Simulation summary

r2SCAN meta-GGA gives a free-standing 0.61 nm thick (100) film of scandium trialuminide (Al3Sc) (space group Pm-3m, cubic) (3 atomic layers, Al-terminated on both sides, ordered F adlayer of 6 atoms/nm² on the top surface, T = 300 K, transport along [010], projected onto atomic spheres) a ballistic conductance projected onto the F adsorbate, normalized to the total of 4.3 %, a G_layer/G_total (ballistic, layer 1 from the top, Al) of 17.3 %, a layer-resolved ballistic conductance fraction (layer 2 from the top, mixed Al–Sc plane) of 51.7 % and a G_layer/G_total (ballistic, layer 3 from the top, Al) of 26.7 %.
LAK on r2SCAN geometries gives an H atom (neighbours Ga at 1.60 Å (which has 3 O), In at 2.23 Å (4 O); nearest O at 2.79 and 2.89 Å) at an O vacancy holding one H (charge -1; as H on metal; the missing O was bonded to 2 In and 1 Ga; nearest metals Ga at 1.8 Å, In at 2.2 Å, Zn at 2.7 Å, Ga at 3.0 Å and In at 3.2 Å) in a-InGaZnO4 (low density, 4.75 g/cc) (remark: such values missed their lab check, which had only other elements; a learned potential made the glass; it may ionize in a larger cell; metals trap two of the electrons, and in HSE06 such forms are almost never as stable as charge +1) a C_Q(²H) of 0.079 MHz and an electric-field-gradient (EFG) asymmetry η of 0.10.
HSE06-D3(BJ)//r2SCAN+rVV10 with a CCSD(T) cluster correction gives the etch step (*O)3Si(OH) + H2O(g) + NH3(g) → (*O)2Si(OH)2 + *OH + NH3(g) (H2O breaking the Si-O back bond, with NH3 as the proton's relay) on α-cristobalite SiO2(101) surface with 4.9 single silanols/nm² (lateral cell size: 1.63 nm²) (remark: not checked against measurements) an energy change on co-adsorbing the two unreacted molecules (negative means bound) of -1.20 eV, a ΣE(isolated products) − ΣE(isolated reactants) of 0.28 eV and a final-state energy relative to the separated reactants (products still adsorbed) of -0.27 eV.
r2SCAN+rVV10 gives P42/nmc tetragonal HfO2 containing 12.5% gallium and 12.5% niobium on the metal sites (zero pressure, one Hf24Ga4Nb4O64 SQS) (remark: not checked against measurements; the tetragonal cell is distorted, and is tetragonal only on average; the cell is held, and may deform if free) an average high-frequency dielectric constant ε∞ of 4.83.
HSE06 hybrid DFT gives P(O) in magnesia (MgO) (μ_tot(q = +4) = 1 μB, μ_tot(q = +3) = 0 μB) (remark: it has rearranged away from the named sites; one charge is never the lowest (negative U); an unsure charge correction) a transition level ε(4+/3+) measured from the VBM of 1.24 eV and a transition level ε(4+/3+) measured down from the CBM of 5.30 eV.
harmonic transition-state theory on rev-vdW-DF2 predicts that the elementary step SiBr3I* + * → SiBr2I* + Br* on tetragonal WSi2(112) with Si termination (remark: this method missed its lab check on barriers; an adsorbate has partly split; the barrier may be far too high, as the path may not begin at the reactant's lowest pose; the saddle is mainly another motion than the bond's breaking) has a decadic logarithm of the forward rate coefficient in s⁻¹ at 200 °C of 5.1, a decadic logarithm of the forward rate coefficient in s⁻¹ at 300 °C of 6.3 and a decadic logarithm of the forward rate coefficient in s⁻¹ at 400 °C of 7.3.
r2SCAN meta-GGA predicts that Sc(Zr) in rock-salt zirconium mononitride (remark: not checked against measurements) has a one third of the trace of the isotropic elastic dipole tensor, Tr(P)/3 (positive if the defect expands the lattice) of -2.3 eV.
r2SCAN-D4//ωB97X-D3(BJ) predicts that gaseous PCl2(OEt) (name: dichloro(ethoxy)phosphine) (remark: not checked against measurements) has a vertical ionization potential of 9.77 eV, an AIE of 8.91 eV, an adiabatic electron affinity EA_ad of 1.00 eV and a first VDE of the corresponding monoanion of 3.03 eV.
r2SCAN meta-GGA predicts that an O atom (bonded to 3 In and 1 Zn; 3.70 Å from the defect) at an O vacancy holding one H (charge -1; as H on metal; the missing O was bonded to 1 In, 1 Ga and 1 Zn; nearest metals Zn at 1.8 Å, In at 1.8 Å, In at 2.8 Å, In at 2.9 Å and Ga at 3.1 Å) in amorphous In-Ga-Zn oxide (In:Ga:Zn = 4:2:3) (remark: not checked against measurements; a learned potential made the glass; metals trap two of the electrons, and in HSE06 such forms are almost never as stable as charge +1; without the cell's charged background, about 0.2 eV higher per unit of positive charge; with the core hole its sign may differ) has an O 1s XPS binding energy shift (initial-state approximation) referenced to the mean of all O sites in the defect-free film of -0.27 eV and an initial-state O 1s core-level binding energy shift relative to the same atom in the defect-free structure of -0.21 eV.
r2SCAN with spin–orbit coupling + Boltzmann transport with a constant mean free path gives LuTe3 (space group Cmcm) (r2SCAN structure, axes a < c < b) (remark: the same calculation in r2SCAN missed its lab check; without dispersion, so weakly bound layers or chains may lie too far apart; so anisotropic that a polycrystal's value can lie far from the mean; numerically unsure, as it hardly conducts in one direction) an effective carrier density derived from the magnitude of the averaged Hall coefficient at 295 K of 1.22 ×10²² cm⁻³.
HSE06-D3(BJ)//r2SCAN+rVV10 predicts that an inhibitor layer of iodoethane (bound by EtI + H* → C2H5* + HI) on amorphous Si3N4 with 4.3 NH2 and 4.3 NH per nm² (1.16 nm² cell) (remark: r2SCAN+rVV10 missed its lab check on layers' densities and losses; one patch of a glass that a learned potential made; the full layer is unfavourable at 200 °C and 100 Pa; the slab has a lower form; this layer may not form) has a saturation packing density, limited by available sites or by a loss of over 0.5 eV in energy gain relative to the first molecule of 5.2 molecules per nm².
B2GP-PLYP-D3(BJ)//ωB97X-D3(BJ) gives the gas-phase ion-pair formation e⁻ + BCl2(OEt) → BCl(OEt)⁺ + Cl⁻ + e⁻ (remark: not checked against measurements) a thermochemical threshold Eth(0 K) of 7.91 eV.